Computed values

Q: What does SG4 give for the Sc-Ni-Zn compound Sc3NiZn2 in No. 123?
A: The density of states within about 0.2 eV of the Fermi level is 0.779 states/eV per atom.

Q: What does r²SCAN give for neutral antisite Ba on the Sr sublattice (BaSr) in Ba-Sr-Zn compound BaSrZn2 in No. 160 (28-site supercell)?
A: The mean outward shift of the defect site's first shell of neighbours is 0.015 Å and the largest shift of a host atom is 0.051 Å.

Q: What does HSE give for the (001) surface plane of francium gallium sulfide (FrGaS2) in No. 15 (10.9 Å thick)?
A: The ionization potential is 5.86 eV.

Task: estimate the r²SCAN+rVV10+SOC result for the Ba-Sr-Mg compound Ba3SrMg4 in No. 123.
Answer: density of states within about 0.4 eV of the Fermi level 0.928 states/eV per atom

Q: What does HSE give for a neutral interstitial H atom (H_i) in strontium iron lead oxide (Sr2FePbO6) in No. 14 (40-site supercell) (remark: not the ground state)?
A: The density of states within about 0.4 eV of the Fermi level is 0.061 states/eV per atom, the spin polarisation near the Fermi level is 99.99 %, the net spin moment of the cell is 17 μB and the largest spin moment on one atom is 3.947 μB.

Task: estimate the r²SCAN+D3(BJ) result for the (010) surface plane of yttrium niobium oxide (YNb2O6) in No. 12 (5.7 Å thick).
Answer: work function 3.06 eV

Q: What does r²SCAN give for lanthanum yttrium bismuth telluride (La5YBi2Te4) in No. 5?
A: The mean distance from Y to its 6 nearest neighbours is 3.166 Å and the mean distance from La to its 6 nearest neighbours is 3.267 Å.

Q: What does GAM give for the (010) surface plane of Pb6Se5Te in No. 12 (19.6 Å thick)?
A: The electron affinity is 3.95 eV.

Task: estimate the r²SCAN+D3(BJ) result for the (001) surface plane of tantalum niobium molybdenum silicide (TaNb2Mo2Si10) in No. 69 (11.4 Å thick).
Answer: density of states within about 0.2 eV of the Fermi level 0.469 states/eV per atom

Task: estimate the GAM result for the (100) surface plane of Ga5N2P2As in No. 44 (7.3 Å thick) (remark: doubtful: it includes the strain energy of another functional's geometry).
Answer: surface energy 0.60 J/m²

Task: estimate the HSE result for CsKMg2Sb2 in P4mm.
Answer: calculated widest gap near the Fermi level 1.607 eV and calculated gap between filled and empty levels 1.607 eV

Task: estimate the r²SCAN result for a Cd atom occupying an Ag lattice site (CdAg) (site 2 of 2) in AuAg2GeSe4 in No. 82 (substitution level 1/8).
Answer: substitution energy -1.29 eV

Task: estimate the HSE result for the Ta-Mo-Rh compound TaMoRh8 in No. 65.
Answer: calculated band gap 0.00 eV

Q: What does GGA-PBEsol give for the (010) surface plane of Rb2Cd2OSe2 in No. 12 (10.6 Å thick)?
A: The ionization potential is 4.65 eV.

Q: What does SevenNet-l3i5 (machine-learned potential) give for tin silicide (SnSi3) in No. 59?
A: The volume is 24.0 Å³ per atom.

Q: What does WC give for the (010) surface plane of ScSbTe3 in No. 62 (4.2 Å thick) (remark: doubtful: it includes the strain energy of another functional's geometry)?
A: The surface energy is 0.37 J/m².

Q: What does GAM give for gold indium antimonide (Au3In5Sb) in No. 44 (remark: doubtful: it includes the strain energy of another functional's geometry)?
A: The formation energy is 0.06 eV per atom.

Task: estimate the rVV10 result for a Si atom occupying a S lattice site (SiS) in tetradymite (Bi2Te2S) in No. 166 (14.3% Si doping).
Answer: calculated gap between filled and empty levels 0.000 eV

Q: What does GGA-PBEsol give for magnesium rhodium palladium boride (MgRh2PdB) in No. 10?
A: The density of states within about 0.4 eV of the Fermi level is 0.766 states/eV per atom.

Q: What does r²SCAN+SOC give for a Hf atom occupying a Nb lattice site (HfNb) (site 1 of 2) in Nb3CN2 in No. 155 (substitution level 1/24) (remark: doubtful: it includes the strain energy of another functional's geometry)?
A: The substitution energy is -0.79 eV.

Task: estimate the GGA-PBEsol result for a Pd atom occupying a Co lattice site (PdCo) (site 4 of 7) in Co-Ni-Cu compound Co7NiCu4 in No. 156 (14.3% Pd doping).
Answer: density of states within about 0.4 eV of the Fermi level 0.792 states/eV per atom, spin polarisation near the Fermi level -45.09 %, net spin moment of the cell 10.4 μB and largest spin moment on one atom 1.769 μB

Q: What does AM05 give for URh2B2C in Fmmm?
A: The net magnetic moment is 0.29 μB per atom.

Task: estimate the HSE result for Ca2AuO2Cl in No. 166.
Answer: elastic constant C44 17.80 GPa, Poisson's ratio (Hill average) 0.330, longitudinal speed of sound in a polycrystal 4.355 km/s, transverse speed of sound in a polycrystal 2.195 km/s and elastic Debye temperature 274.3 K

Q: What does SevenNet-l3i5 (machine-learned potential) give for a neutral S vacancy (VS) in cesium platinum sulfide (Cs2Pt3S4) in No. 69 (36-site supercell, all Δμ = 0 relative to the elemental phases)?
A: The formation energy is 2.02 eV.